Calculated properties

bare m-HfO₂(1̄11) surface with HBr added (10.7 per nm²), recoil ejection of H3O from the surface, kick along the outward normal to the group H3O as a whole, which has no covalent bonds to the surface and whose O lies 1.57 Å below the highest atom, 1.31 nm² cell at 0 K, one trajectory after a recoil of 6.125 eV
functional: r²SCAN molecular dynamics
rise of the H3O (at 50.57 fs): 3.54 Å
rise of the H3O (at 58.52 fs): 4.01 Å
rise of the H3O (at 68.17 fs): 4.56 Å
rise of the H3O (at 76.78 fs): 5.02 Å

interstitial Au solute atom in hydrogenated amorphous silicon carbonitride SiCN:H (39% H), charge 0, mean over cells
functional: r²SCAN+rVV10 on r²SCAN geometries
remark: not checked against measurements; the glass is a bond-switching model; a lower path may be missing; charge or spin leaves the guest in some cells
barrier to migrate 10 Å from its lowest site: 1.46 eV

4H-SiC, pair made of boron incorporated on the silicon sublattice and oxygen incorporated on the carbon sublattice, 4H polytype, charge +1, Cs symmetry
functional: RPBE at r²SCAN's lattice
mean distance from B to 3 C neighbours (for the defect's B): 1.631 Å
mean distance from O to 3 Si neighbours (for the defect's O): 1.858 Å

gas-phase ligand exchange Cu(dmap)2 + SiH2Cl2 → CuH(dmap) + SiHCl2OCH(CH2N(CH3)2)(CH3), dmap: 1-dimethylamino-2-propoxide
functional: r²SCAN-D4//ωB97X-D3(BJ)
remark: not checked against measurements
reaction enthalpy at 298 K: 21.0 kJ/mol

gas-phase silylation reaction Rh(CH₂CHCH₂)₃ + Si₂Cl₆ → Rh(CH₂CHCH₂)₂(SiCl₃) + SiCl₃CH₂CHCH₂
functional: r²SCAN-D4//ωB97X-D3(BJ)
remark: not checked against measurements; part of the path wasn't followed, so the barrier may be higher
activation enthalpy at 298 K (from separated reactants, singlet path): 136.0 kJ/mol

cubic BP, titanium at an interstitial site, charge +1, 3 unpaired electrons, no free-carrier scattering, 1e20 defects/cm³
functional: r²SCAN + T-matrix and Boltzmann transport
remark: this method missed its lab check on dopants that give free carriers; leaves out scattering by the defect's spin or reorientation
lattice thermal conductivity at 300 K (free paths limited by boundaries to 20 nm): 23.0 W/(m K)
lattice thermal conductivity at 300 K (free paths limited by boundaries to 100 nm): 48.1 W/(m K)
lattice thermal conductivity at 300 K (free paths limited by boundaries to 1000 nm): 94.5 W/(m K)

acid hydrolysis of the Ge-O bond in GeH₃-OH by aqueous H₃O⁺, 3 further explicit waters, etchant at 1 mol/L, associative path
functional: ωB97M-V/SMD//B3LYP-D4
remark: this method missed its lab check
electronic energy of the reactant complex relative to the separated reactants: -34.0 kJ/mol
electronic energy of the first transition state relative to the separated reactants (Ge-O forms and H transfer): -15.1 kJ/mol
electronic energy of the intermediate relative to the separated reactants (adduct): -39.9 kJ/mol
electronic energy of the second transition state relative to the separated reactants (Ge-O breaks and H transfer): -15.2 kJ/mol
electronic energy of the product complex relative to the separated reactants: -33.2 kJ/mol

wurtzite BeO, migration of the calcium interstitial, path: the lowest for long-range travel within one plane, charge +2
functional: r2SCAN meta-GGA
remark: depends on the cell's size; not checked against measurements
lowest principal value of the saddle's elastic dipole less the ground state's orientation average (positive if it expands the crystal): -9.1 eV
middle principal value of the saddle's elastic dipole less the ground state's orientation average (positive if it expands the crystal): -7.0 eV
highest principal value of the saddle's elastic dipole less the ground state's orientation average (positive if it expands the crystal): 16.0 eV